DFT results

DFT (PBEsol) gives a (10-10) slab of TiMn2O6 in P-31m (12.4 Å thin film) (remark: not the ground state) a work function Φ of 5.4 eV.

DFT (r2SCAN) predicts that a (10-10) slab of AgCuNiSn in R-3m (5.0 Å thin film) has an average DOS within approximately ±0.2 eV of the Fermi level of 0.620 states/eV per atom.

hybrid DFT (HSE06) predicts that a (0 1 0) slab of Pb2SnSSe2 in Imm2 (12.0 Å thin film) has a calculated Eg of 1.5 eV.

hybrid DFT (HSE06) predicts that Cd-site Bi in chalcopyrite cadmium tin diarsenide (1/8 substitution) (remark: doubtful: it includes the strain energy of another functional's geometry) has a ΔE_sub of 2.1 eV.

DFT (PBEsol) predicts that strontium tin oxide (SrSnO3) in Cmcm has a ΔHf of -2.3 eV/atom.

r2SCAN+SOC predicts that a (0 0 1) slab of Ta4Mo in I4/mmm (8.2 Å thin film) (remark: doubtful: it includes the strain energy of another functional's geometry) has a γ_surf of 3.1 J/m^2.

DFT (PBEsol) gives MgHg2S3 in Cmc21 a bulk modulus B0 of 59 GPa.

hybrid DFT (HSE06) predicts that Hf3Zr3B3N2 in Cm (remark: doubtful: it includes the strain energy of another functional's geometry) has an excess enthalpy over a mechanical mixture of C2/m Zr6B3N2 and C2/m Hf6B3N2 of 2.440 meV per atom.

DFT (PBEsol) predicts that Bi-site Ti in bismuth indate (BiInO3) in R3c (1/8 substitution) has a total spin magnetic moment of the cell of 1 μ_B and a maximum site-projected spin moment of 0.545 μ_B.

DFT (PBEsol) gives the (10-10) surface of Y4Ag2ZnAl in R-3m (4.4 Å film) a γ_surf of 1.2 J/m^2.

PBEsol+DMFT predicts that a (1 1 0) slab of CrMn2Si in Fm-3m (7.8 Å thin film) has a long-time d-shell moment in the paramagnet (maximum over sites) of 1.271 μ_B, a highest instantaneous on-site magnetic moment of the d electrons of 2.357 μ_B and a quasiparticle mass renormalisation of 2.005.

hybrid DFT (HSE06) gives the (001) surface of AgCu3 in Imma (22.1 Å film) (remark: doubtful) an average DOS within approximately ±0.2 eV of the Fermi level of 0.204 states/eV per atom.

DFT (r2SCAN) gives Sr2Pt8SbP11 in P1 an excess enthalpy over a mechanical mixture of C2/c SrPt4Sb6 and C2/c SrPt4P6 of 41.35 meV per atom.

DFT (r2SCAN) gives a neutral In-site vacancy in AuCu2In in I-4m2 (36-atom simulation cell, with respect to the elemental phases) a defect formation enthalpy ΔHf of 1.1 eV.

PET-OMat-S (machine-learned potential) gives WSiC2 in R3m a volume per atom of 12 Å^3/atom.

DFT (PBEsol) predicts that a (11-20) slab of Nb4AlC2P in P-6m2 (4.8 Å thin film) has a work function Φ of 3.9 eV.

HISS gives Sb-site Pb in Cu3SbS4 in Pmn21 (1/4 substitution) an average DOS within approximately ±0.4 eV of the Fermi level of 0.229 states/eV per atom.

DFT (PBEsol) gives Sc-site In in scandium monosulphide (ScS) in P63/mmc (1/16 substitution) an average DOS within approximately ±0.4 eV of the Fermi level of 0.414 states/eV per atom.

GLLB-SC gives Ba2CaB2Se3S3 in P1 a calculated Eg of 3.8 eV.

vdW-DF-cx predicts that the (100) surface of Ca2MgPd2 in Immm (8.6 Å film) (remark: doubtful: it includes the strain energy of another functional's geometry) has a γ_surf of 1.1 J/m^2.

WC predicts that a neutral Cu-on-Al antisite (next to 8 Cu and 4 Ni) in NiCu5Al2 in P4/mmm (32-atom simulation cell, with respect to the elemental phases) (remark: doubtful: it includes the strain energy of another functional's geometry) has a defect formation enthalpy ΔHf of 1.3 eV.

r2SCAN+SOC predicts that Ge-site Sn in tetragonal molybdenum digermanide (1/18 substitution) (remark: doubtful: it includes the strain energy of another functional's geometry) has a ΔE_sub of 0.8 eV.

hybrid DFT (HSE06) predicts that a neutral N vacancy (site 3 of 6) in Hf2TaNb3N6 in P3m1 (48-atom cell) has an average DOS within approximately ±0.4 eV of the Fermi level of 0.203 states/eV per atom.

DFT (PBEsol) gives a (1 0 0) slab of Ca2Pd2Ag in Immm (4.5 Å thin film) (remark: doubtful) an average DOS within approximately ±0.2 eV of the Fermi level of 0.455 states/eV per atom.

r2SCAN+D3(BJ) gives neutral interstitial Sr in SrPt2Zn3 in P6/mmm (36-atom simulation cell, with respect to the elemental phases) (remark: doubtful: it includes the strain energy of another functional's geometry) a defect formation enthalpy ΔHf of 2.5 eV.

MS0 gives InGaSb2 in Pmc21 (remark: doubtful: it includes the strain energy of another functional's geometry) a ΔHf of -0.1 eV/atom.

hybrid DFT (HSE06) gives a (0 1 0) slab of TiVO4 in P21/m (9.2 Å thin film) an ionization potential (IP) of 6.6 eV.

PET-OMat-S (machine-learned potential) predicts that La2CoGe2 in C2/m has a GH of 28.24 GPa, an E_Hill of 74.48 GPa, a ν (Hill average) of 0.319, a polycrystalline longitudinal sound velocity of 3.937 km s⁻¹, a transverse sound velocity vt of the polycrystalline aggregate of 2.031 km s⁻¹ and an elastic Debye temperature θD of 236.8 K.

r2SCAN+D3(BJ) gives SbSeCl in P3m1 a unit-cell parameter a of 3.979 Å, a lattice constant c of 6.142 Å, a mass density of 4.656 g/cm³, a ⟨dNN⟩ of 2.805 Å and a mean spacing of neighbouring layers of 6.142 Å.

hybrid DFT (HSE06) predicts that a (11-20) slab of Ca4In3 in R-3 (14.5 Å thin film) has a calculated Eg of 0.0 eV.

hybrid DFT (HSE06) predicts that YTaN2 in P63/mmc has a calculated Eg of 0.0 eV.

HISS+SOC predicts that a (10-10) slab of AuRhO2 in P63/mmc (10.6 Å thin film) has a calculated Eg^dir of 1.586 eV.